Calculated properties

- ordered GaAs0.5Sb0.5 (P3m1): DFT-PBEsol formation enthalpy -0.17 eV/atom
- VSi5C5Sn (Cm): PET-OMat-S (machine-learned potential) average volume per atom 12.1 A^3/atom
- GaScLa2O6 (P4/mmm): DFT-r2SCAN calculated energy band gap 3.38 eV
- NbFePb2O6 (P4/mmm), +1% uniaxial strain along [001]: SevenNet-0 (machine-learned potential) (remark: not the ground state) strain energy 0.668 meV per atom, axial stress under uniaxial loading (tensile positive) 1.583 GPa